Computed values

We ran r²SCAN+rVV10 on a neutral In vacancy (site 1 of 2) in In2GaN3 (R3) (24-atom cell) and found that its net spin magnetic moment per cell is 3 Bohr magnetons and its maximum site-projected spin moment is 0.527 Bohr magnetons.

When Sn at the Ge position (Sn_{Ge}) in Ni5GeSi (No. 123) (sublattice concentration 1/4) is calculated with PET-OMAD-S (machine-learned potential), the energy of substitution is 0.46 eV.

We ran r²SCAN+SOC on the (110) surface plane of MgPtAgGa (No. 216) (8.9 Å slab) and found that its workfunction is 4.44 eV.

We ran r²SCAN+D3(BJ) on a neutral Zn vacancy (V_{Zn}) (site 2 of 4) in HfZr3Zn8 (No. 156) (supercell of 36 atoms) and found that its D(E) averaged from about 0.4 eV below to about 0.4 eV above EF is 0.896 states/eV per atom.